crystal	space group	lab value	theory	result
SrLiP	P-6m2	-	r2SCAN shifted to the HSE06 gap	n(0) 2.69; electronic contribution to the dielectric constant 7.23; n(589 nm) 3.19; Δn (long-wavelength limit) 0.237; double refraction for 589 nm light 0.486; photon energy at which the direct absorption coefficient reaches 1 μm⁻¹ 1.77 eV
Sb2SiTe4	R-3m	-	r2SCAN+rVV10 shifted to the HSE06 gap	n(0) 6.94; electronic contribution to the dielectric constant 48.2; n(589 nm) 3.91; Δn (long-wavelength limit) 0.700; double refraction for 589 nm light 0.445; photon energy at which the direct absorption coefficient reaches 1 μm⁻¹ 0.49 eV
ZrNa2SiO5	P21/c	ZrNa2SiO5 (phase not stated): refractive index = 1.79 (at 589 nm, greatest principal value)	r2SCAN shifted to the HSE06 gap	n(0) 1.73; electronic contribution to the dielectric constant 3.00; n(589 nm) 1.76; Δn (long-wavelength limit) 0.031; double refraction for 589 nm light 0.035; Abbe number (νd) 42
MoCrO3	R-3	-	r2SCAN+U shifted to the HSE06 gap	n(0) 2.51; electronic contribution to the dielectric constant 6.28; n(589 nm) 2.71; Δn (long-wavelength limit) 0.018; double refraction for 589 nm light 0.029; Abbe number (νd) 7.3
Li2Mo4O13	P-1	-	r2SCAN shifted to the HSE06 gap	n(0) 2.11; electronic contribution to the dielectric constant 4.44; n(589 nm) 2.18; Δn (long-wavelength limit) 0.077; double refraction for 589 nm light 0.082; Abbe number (νd) 22
PdK2P2S6	Pnma	-	r2SCAN+rVV10 shifted to the HSE06 gap	n(0) 2.26; electronic contribution to the dielectric constant 5.11; n(589 nm) 2.43; Δn (long-wavelength limit) 0.206; double refraction for 589 nm light 0.292; photon energy at which the direct absorption coefficient reaches 1 μm⁻¹ 2.70 eV
Rb2KNpSe4	P2/m	-	r2SCAN+rVV10 shifted to the HSE06 gap	n(0) 2.54; electronic contribution to the dielectric constant 6.43; n(589 nm) 2.31; Δn (long-wavelength limit) 0.466; double refraction for 589 nm light 0.372; photon energy at which the direct absorption coefficient reaches 1 μm⁻¹ 1.06 eV
CeBaCl6	C2/m	-	r2SCAN+rVV10 shifted to the HSE06 gap	n(0) 1.86; electronic contribution to the dielectric constant 3.48; n(589 nm) 1.94; Δn (long-wavelength limit) 0.106; double refraction for 589 nm light 0.132; Abbe number (νd) 12
Rb3KAg2As2	Pm	-	r2SCAN+rVV10 shifted to the HSE06 gap	n(0) 2.55; electronic contribution to the dielectric constant 6.50; n(589 nm) 3.19; Δn (long-wavelength limit) 0.387; double refraction for 589 nm light 0.894; photon energy at which the direct absorption coefficient reaches 1 μm⁻¹ 2.14 eV
MgCu2SiTeSe3	Cm	-	r2SCAN shifted to the HSE06 gap	n(0) 2.68; electronic contribution to the dielectric constant 7.17; n(589 nm) 3.02; Δn (long-wavelength limit) 0.123; double refraction for 589 nm light 0.283; photon energy at which the direct absorption coefficient reaches 1 μm⁻¹ 1.93 eV
TiMnCaSrO6	P4mm	-	r2SCAN+U shifted to the HSE06 gap	n(0) 2.37; electronic contribution to the dielectric constant 5.61; n(589 nm) 2.57; Δn (long-wavelength limit) 0.057; double refraction for 589 nm light 0.152; photon energy at which the direct absorption coefficient reaches 1 μm⁻¹ 2.29 eV
KSr2AcTe4	P2/m	-	r2SCAN+rVV10 shifted to the HSE06 gap	n(0) 2.38; electronic contribution to the dielectric constant 5.66; n(589 nm) 2.60; Δn (long-wavelength limit) 0.068; double refraction for 589 nm light 0.101; photon energy at which the direct absorption coefficient reaches 1 μm⁻¹ 2.79 eV
SnBa2Te2Se2	P21/m	-	r2SCAN+rVV10 shifted to the HSE06 gap	n(0) 2.58; electronic contribution to the dielectric constant 6.64; n(589 nm) 2.94; Δn (long-wavelength limit) 0.214; double refraction for 589 nm light 0.590; photon energy at which the direct absorption coefficient reaches 1 μm⁻¹ 1.74 eV
Cs2CuHgBr6	I4/mmm	-	r2SCAN+rVV10 shifted to the HSE06 gap	n(0) 2.20; electronic contribution to the dielectric constant 4.84; n(589 nm) 2.22; Δn (long-wavelength limit) 0.128; double refraction for 589 nm light 0.103; photon energy at which the direct absorption coefficient reaches 1 μm⁻¹ 1.64 eV
CeNa2Cl5	Cmcm	-	r2SCAN+U shifted to the HSE06 gap	n(0) 1.53; electronic contribution to the dielectric constant 2.33; n(589 nm) 1.54; Δn (long-wavelength limit) 0.040; double refraction for 589 nm light 0.043; Abbe number (νd) 57
V2(HPO4)3(PO4)	P1	-	r2SCAN+U shifted to the HSE06 gap	n(0) 2.03; electronic contribution to the dielectric constant 4.11; n(589 nm) 2.20; Δn (long-wavelength limit) 0.152; double refraction for 589 nm light 0.202; photon energy at which the direct absorption coefficient reaches 1 μm⁻¹ 2.39 eV
Sr6Te3SeS2	C2/m	-	r2SCAN+rVV10 shifted to the HSE06 gap	n(0) 2.25; electronic contribution to the dielectric constant 5.04; n(589 nm) 2.38; Δn (long-wavelength limit) 0.008; double refraction for 589 nm light 0.001; photon energy at which the direct absorption coefficient reaches 1 μm⁻¹ 3.12 eV
C14H12Cl2OS	P1	-	r2SCAN+rVV10 shifted to the HSE06 gap	n(0) 1.79; electronic contribution to the dielectric constant 3.21; n(589 nm) 1.84; Δn (long-wavelength limit) 0.131; double refraction for 589 nm light 0.150; Abbe number (νd) 25
FeRb2CsCl5	I4/mcm	-	r2SCAN+U+rVV10 shifted to the HSE06 gap	n(0) 1.65; electronic contribution to the dielectric constant 2.72; n(589 nm) 1.67; Δn (long-wavelength limit) 0.005; double refraction for 589 nm light 0.005; Abbe number (νd) 42
Cm2(CN2)3	C2/m	-	r2SCAN shifted to the HSE06 gap	n(0) 2.16; electronic contribution to the dielectric constant 4.65; n(589 nm) 2.23; Δn (long-wavelength limit) 0.730; double refraction for 589 nm light 0.820; Abbe number (νd) 20
Gd(NO3)3·6H2O	P-1	-	r2SCAN+rVV10 shifted to the HSE06 gap	n(0) 1.58; electronic contribution to the dielectric constant 2.50; n(589 nm) 1.60; Δn (long-wavelength limit) 0.119; double refraction for 589 nm light 0.126; Abbe number (νd) 47
Na2TlInF6	R3	-	r2SCAN shifted to the HSE06 gap	n(0) 1.55; electronic contribution to the dielectric constant 2.41; n(589 nm) 1.57; Δn (long-wavelength limit) 0.002; double refraction for 589 nm light 0.001; Abbe number (νd) 38
C6H8MnO4	C2/c	-	r2SCAN+rVV10 shifted to the HSE06 gap	n(0) 1.59; electronic contribution to the dielectric constant 2.54; n(589 nm) 1.61; Δn (long-wavelength limit) 0.094; double refraction for 589 nm light 0.100; Abbe number (νd) 54
ULa2K2S6	C2/m	-	r2SCAN+rVV10 shifted to the HSE06 gap	n(0) 2.04; electronic contribution to the dielectric constant 4.15; n(589 nm) 2.11; Δn (long-wavelength limit) 0.160; double refraction for 589 nm light 0.188; Abbe number (νd) 20
Pu2BiTl3Te6	C2/m	-	r2SCAN+rVV10 shifted to the HSE06 gap	n(0) 3.42; electronic contribution to the dielectric constant 11.7; n(589 nm) 4.32; Δn (long-wavelength limit) 0.068; double refraction for 589 nm light 0.101; photon energy at which the direct absorption coefficient reaches 1 μm⁻¹ 1.19 eV
CsRbMgPb	Ama2	-	r2SCAN shifted to the HSE06 gap+SOC	n(0) 3.57; electronic contribution to the dielectric constant 12.7; n(589 nm) 2.56; Δn (long-wavelength limit) 0.693; double refraction for 589 nm light 0.766; photon energy at which the direct absorption coefficient reaches 1 μm⁻¹ 0.54 eV
K3Cd2ZnF9	P-3m1	-	r2SCAN shifted to the HSE06 gap	n(0) 1.47; electronic contribution to the dielectric constant 2.16; n(589 nm) 1.48; Δn (long-wavelength limit) 0.000; double refraction for 589 nm light 0.000; Abbe number (νd) 79
RbK3S2	Pmc21	-	r2SCAN+rVV10 shifted to the HSE06 gap	n(0) 1.83; electronic contribution to the dielectric constant 3.37; n(589 nm) 1.90; Δn (long-wavelength limit) 0.017; double refraction for 589 nm light 0.021; Abbe number (νd) 16
Bi2Sr3BaO	I4mm	-	r2SCAN+rVV10 shifted to the HSE06 gap	n(0) 2.87; electronic contribution to the dielectric constant 8.24; n(589 nm) 3.47; Δn (long-wavelength limit) 0.098; double refraction for 589 nm light 0.037; photon energy at which the direct absorption coefficient reaches 1 μm⁻¹ 1.28 eV
Zn2GeBr6	C2/c	-	r2SCAN+rVV10 shifted to the HSE06 gap	n(0) 2.06; electronic contribution to the dielectric constant 4.23; n(589 nm) 2.14; Δn (long-wavelength limit) 0.058; double refraction for 589 nm light 0.063; Abbe number (νd) 16
ZnCd2Te3	Cc	-	r2SCAN+rVV10 shifted to the HSE06 gap	n(0) 2.70; electronic contribution to the dielectric constant 7.31; n(589 nm) 3.05; Δn (long-wavelength limit) 0.011; double refraction for 589 nm light 0.018; photon energy at which the direct absorption coefficient reaches 1 μm⁻¹ 1.80 eV
C14H12ClNO2	P-1	-	r2SCAN+rVV10 shifted to the HSE06 gap	n(0) 1.84; electronic contribution to the dielectric constant 3.37; n(589 nm) 1.92; Δn (long-wavelength limit) 0.450; double refraction for 589 nm light 0.548; Abbe number (νd) 12